With DFT (r2SCAN), we obtain for a random substitutional alloy of Zn$_{0.5}$Cd$_{0.5}$TiO$_{3}$ [R-3, #148] an E$_{form}$ of -2.59 eV atom⁻¹.
Calculations on zircon-type ScAsO4 [I41/amd] with DFT (r2SCAN) yield an E$_{form}$ of -2.47 eV atom⁻¹.
With DFT (r2SCAN), we obtain for wurtzite BP an E$_{form}$ of -0.47 eV atom⁻¹. Measurements on BP (cubic, F-43m) find a formation enthalpy of -27.6 kcal/mol (298 K).
With DFT (r2SCAN), we obtain for a random substitutional alloy of (Sc$_{0.979}$Al$_{0.021}$)$_{2}$O$_{3}$ [Ia-3, #206] an E$_{form}$ of -3.84 eV atom⁻¹.
With DFT (r2SCAN), we obtain for DyRhBi [P-62m] an E$_{form}$ of -0.84 eV atom⁻¹.
Calculations on a random substitutional alloy of Sr$_{3}$Si$_{0.5}$Ge$_{0.5}$O [Pnma, #62] with r2SCAN+rVV10 yield an E$_{form}$ of -1.58 eV atom⁻¹.
With r2SCAN+rVV10, we obtain for monoclinic Cl$_{8}$Ga$_{2}$InPa [P2/m, #10] an E$_{form}$ of -1.48 eV atom⁻¹.
Calculations on tetragonal SrZrO3 [I4/mcm] with DFT (r2SCAN) yield an E$_{form}$ of -3.58 eV atom⁻¹. Experiment gives SrZrO3 (Pnma) a formation enthalpy of -1767.3 kJ/mol (298 K).